When the MnPd$_{10}$(001) surface (C2/m, monoclinic) (5.9 Å thick film) is calculated with DFT (PBEsol), the density of states within about 0.2 eV of the Fermi energy is 1.595 states/eV per atom, the spin polarization near E$_F$ is 12.98 % and the maximum site-projected spin moment is 3.759 μ_B.
We ran DFT (r2SCAN) on the Ru$_2$CuAl$_3$(110) surface (P4/mmm, tetragonal) (8.6 Å thick film) and found that its density of states within about 0.2 eV of the Fermi energy is 0.446 states/eV per atom.
We ran DFT (PBEsol) on the IrRh$_3$(100) surface (I4/mmm, tetragonal) (3.8 Å thick film) and found that its density of states within about 0.2 eV of the Fermi energy is 2.104 states/eV per atom.
We ran r2SCAN+D3(BJ) on the Mg$_3$Sc$_4$Cu(110) surface (P4/mmm, tetragonal) (6.9 Å thick film) and found that its density of states within about 0.2 eV of the Fermi energy is 1.236 states/eV per atom.
We ran DFT (r2SCAN) on the SrAu$_4$CuGa$_2$(10$\bar{1}$0) surface (R$\bar{3}$m, rhombohedral) (3.8 Å thick film) and found that its density of states within about 0.2 eV of the Fermi energy is 0.292 states/eV per atom.
We ran DFT (PBEsol) on the La$_2$CuSi(11$\bar{2}$0) surface (R3m, rhombohedral) (4.2 Å thick film) and found that its density of states within about 0.2 eV of the Fermi energy is 0.963 states/eV per atom.
When NdRu2P2 (I4/mmm) is calculated with PBEsol+U+SOC (remark: not the ground state), the density of states within about 0.2 eV of the Fermi energy is 0.399 states/eV per atom, the maximum site-projected spin moment is 2.840 μ_B and the largest orbital moment magnitude on any atom is 0.969 μ_B.
When the IrPt$_3$(100) surface (P4/nmm, tetragonal) (4.1 Å thick film) is calculated with DFT (PBEsol), the density of states within about 0.2 eV of the Fermi energy is 2.200 states/eV per atom.